Computed values

Compound  Symmetry  Case  Theory  Remark  Result
amorphous In-Ga-Zn oxide (In:Ga:Zn = 2:3:1)  -  O atom (neighbours Ga at 1.82 Å (which has 4 O), Ga at 1.84 Å (4 O), Zn at 2.09 Å (5 O)), defect-free, quenched sample 5, 1 eV broadening, energy scale calibrated to ZnO's measured peak  LAK with a full core hole on r2SCAN geometries  not checked against measurements; a learned potential made the glass  maximum cross-section σ_max of the 1st of 3 O K-edge absorption peaks 1.14 Mb; O K-edge absorption cross section at the 2nd of 3 peaks 0.86 Mb; O K-edge absorption cross section at the 3rd of 3 peaks 0.54 Mb
diffusion of the pair of substitutional B and a vacancy on Si sites along the (211) twin boundary in C11b MoSi2  -  -  DFT (PBEsol)  not checked against measurements  defect segregation energy with respect to bulk MoSi₂ (negative = bound) -1.93 eV
sphalerite ZnSe  -  bismuth dopant on a selenium site (Bi_{Se})  hybrid DFT (HSE06)  spin-orbit coupling matters here, and is left out; a charge may not be stable; the host's gap may be too narrow; not checked against measurements  (+/3+) level relative to the valence band maximum 0.04 eV; (+/3+) level's depth below the conduction band minimum 2.38 eV
transfer of one hydrogen atom from CCHCHCHC* to the surface, leaving CCHCHCC*, on Al/Ir-terminated IrAl(110) at an initial coverage of 15.6 Al* per nm²  -  supercell area of 1.02 nm²  rev-vdW-DF2  this method missed its lab check on clean surfaces' barriers; the surface itself rearranges  forward barrier Ea,fwd, referenced to the adsorbed reactant 1.98 eV; activation barrier for the back reaction starting from separately adsorbed products 1.23 eV; transition-state destabilization relative to the clean surface, both energies referenced to the gas (positive = less stable) 0.27 eV
Si2N2O  Cmc21  B on Si's site next to C on N's site, charge 0, atom: B with 1 O at 1.51 Å, 2 N at 1.56 to 1.57 Å and 1 C at 1.62 Å, part of the defect  PBEsol ΔSCF on r2SCAN geometries  such values missed their lab check, which had only other elements; less sure, as charge may have moved towards the hole  B 1s XPS chemical shift vs. B on the Si site (q = -1) 0.02 eV
monoclinic ZrO₂  -  tellurium dopant on an oxygen site (Te_{O}), charge -1, spin 1/2, on the O site with 3 Zr at a mean 2.09 Å, about C1 symmetry, nucleus: Zr with 7 O at 2.04 to 2.39 Å and 1 Te at 3.41 Å, 4.12 Å from the atom with the most spin  PBEsol on HSE06 geometries  hardly checked against measurements for such a metal; much of the isotropic part may be the PAW potential's error; the isotropic part is numerically unsure by about 3 MHz; the orbital term is left out, and may be large; the isotropic part lacks core polarization  ⁹¹Zr isotropic hyperfine coupling constant 2.75 MHz
all-amorphous HfO₂-on-Al₂O₃ stack  -  O atom (bonded to 3 Al at 1.76 to 1.95 Å; 3.8 Å from the defect's centre; 5.6 Å into the amorphous Al2O3 from the interface) at interstitial H (charge +1; 4.9 Å into the amorphous Al2O3 from the interface) in a stack  HSE06 ΔSCF  atoms' shifts narrowly missed their lab check; one small model of the interface  EB − ⟨EB⟩ for O 1s (average taken inside the amorphous Al₂O₃ without the defect) 0.61 eV
In₂O₃ in the amorphous state  -  O atom (neighbours In at 2.12 Å (which has 6 O), In at 2.13 Å (5 O), In at 2.17 Å (6 O), In at 2.17 Å (6 O)), quenched, defect-free, sample ID 6, 1 eV broadening applied, energy calibrant: measured ZnO peak  r2SCAN with half a core hole  such values missed their lab check; a learned potential made the glass  onset energy of the oxygen K-edge NEXAFS spectrum at the 0.25 Mb level 531.89 eV; center of gravity of the O K-edge absorption from 528 to 548 eV 538.73 eV; O K-edge NEXAFS peak position (1st of 3) 533.6 eV; energy of the 2nd of 3 peaks in the O K-edge XANES 538.9 eV; O K-edge absorption peak energy (3rd of 3 peaks) 540.8 eV
amorphous In-Ga-Zn oxide (In:Ga:Zn = 1:3:6)  -  O atom (bonded to 1 In, 1 Ga and 2 Zn; to 1 Ga and 2 Zn without the defect; 3.29 Å from the defect) at interstitial H (charge +1; as a hydroxyl; nearest metals Ga at 2.2 Å, Zn at 2.3 Å, Zn at 2.3 Å, Zn at 2.7 Å and Zn at 2.8 Å)  HSE06 on r2SCAN geometries  such values missed their lab check; a learned potential made the glass; includes a lasting rearrangement of the glass  NQCC C_Q for ¹⁷O -2.26 MHz
the reaction Al(CH2CHCH2)(N(CH3)2)* → Al(N(CH3)2)* + CH2CHCH2* on Al-terminated NiAl(100)  -  -  harmonic transition-state theory on optB88-vdW//rev-vdW-DF2  the same calculation in rev-vdW-DF2 missed its lab check on barriers  log10(k1/s⁻¹), forward step, T = 200 °C 4.8; log10(k1/s⁻¹), forward step, T = 300 °C 6.3; log10(k1/s⁻¹), forward step, T = 400 °C 7.3; base-10 logarithm of the per-site reverse rate constant in s⁻¹ at 300 °C and unit coverages 2.5
Al2 Cu1  #140  cobalt diffusion via vacancies, starting from an Co_Al–V_Al pair, whose minimum-energy arrangement puts Co on the Cu sublattice  RPBE on r2SCAN geometries  the same calculation in r2SCAN missed its lab check  diffusion activation energy at constant vacancy concentration 0.58 eV
SiO₂-on-GaN heterostructure with (11̄00) substrate orientation  -  Si atom (bonded to 3 O at 1.57 to 1.85 Å and 1 N at 1.79 Å; 2.2 Å from the defect's centre; 0.7 Å into the amorphous SiO2 from the interface) at an O vacancy (charge +2; 1.4 Å into the amorphous SiO2 from the interface) in a stack  PBEsol ΔSCF on HSE06 geometries  atoms' shifts narrowly missed their lab check; one small model of the interface; the frozen core made Si's shifts 12% too large in test molecules  Si 2p chemical shift due to final-state effects, relative to the same atom in the defect-free system -0.30 eV